DFT results

With r2SCAN meta-GGA, we obtain for a (110) slab of SrAg9Al2 intermetallic [I4_1/amd] (different surface termination) a surface energy σ of 0.92 J/m^2.